DFT results

According to DFT (PBEsol), AgCu2Ru(11-20) surface (P3m1) (4.0 Å film) has a calculated band gap of 0.0 eV.
At the r2SCAN+SOC level, HfSiTi(10-10) surface (P-62m) (18.0 Å film) shows a calculated band gap of 0.0 eV.
At the r2SCAN+rVV10 level, MoO6Ra2Y(110) surface (Fm-3m) (8.9 Å film) shows a calculated band gap of 0.0 eV.
At the TASK level, BBrMg2N2(001) surface (C2/c) (12.2 Å film) shows a calculated band gap of 5.1 eV.
According to HSE03, CaGa2In2Ti2 (Imm2) has a calculated band gap of 0.0 eV.
According to DFT (PBEsol), NbRu2V(110) surface (P4/mmm) (4.1 Å film) has a calculated band gap of 0.0 eV.
At the HSE06 hybrid DFT level, ordered Cs0.5K0.5ZnSb0.75P0.25 (Cm) shows a calculated band gap of 0.8 eV.
According to r2SCAN meta-GGA, the (10-11) surface of NiCu (R-3m) (6.4 Å film) has a calculated band gap of 0.0 eV.
According to r2SCAN+rVV10, GaNiSc2(110) surface (P4/mmm) (6.8 Å film) has a calculated band gap of 0.0 eV.
According to HSE06 hybrid DFT, the (010) surface of Cs2OsO2F4 (C2/m) (9.5 Å film) has a calculated band gap of 2.7 eV.
According to DFT-LDA, the (110) surface of LuNiAl2 (Cmcm) (11.1 Å film) has a calculated band gap of 0.0 eV.
According to r2SCAN meta-GGA, Ag2AuPt(11-20) surface (P-6m2) (5.6 Å film) has a calculated band gap of 0.0 eV.
According to r2SCAN meta-GGA, the (110) surface of WRuGe2 (Fm-3m) (8.6 Å film) has a calculated band gap of 0.0 eV.
According to HSE06 hybrid DFT, AgBa2O6Sb(100) surface (I4/m) (11.2 Å film) has a calculated band gap of 1.6 eV.
At the HSE06 hybrid DFT level, a film, in (100) orientation, of Ge3N4O3Y2 (about 8 Å thick (on the ordered crystal's own axes), with P for the outermost N) shows a calculated band gap of 0.7 eV.
According to HSE06 hybrid DFT, Ca3Y (P4/nmm) has a calculated band gap of 0.0 eV.
At the HSEsol level, O3SrV(010) surface (P2_1/m) (5.9 Å film) shows a calculated band gap of 3.2 eV.
At the r2SCAN+SOC level, Mo5TiV6 (Cmmm) shows a calculated band gap of 0.0 eV.
According to HSE06 hybrid DFT, NNbTaZr (P4/nmm) has a calculated band gap of 0.0 eV.
According to HSE06 hybrid DFT, TaNb5 (F-43m) has a calculated band gap of 0.0 eV.
At the r2SCAN meta-GGA level, Ca8Mg2In (Imm2) shows a calculated band gap of 0.0 eV.
At the DFT (PBEsol) level, LiBS2 (I-42d) shows a calculated band gap of 2.2 eV.
According to PBE0, AgCuGeSe4Zn (C2) has a calculated band gap of 1.4 eV.
According to HSE06 hybrid DFT, ordered In0.5Al0.5Sb(100) surface (P-4m2) (15.7 Å film) has a calculated band gap of 1.1 eV.